ZnCd3Hg6S2Te8 in Cm / r2SCAN / Cd2Hg3STe4–Zn2Hg3STe4 mixing energy (R3m endmembers as reference): -12.39 meV/atom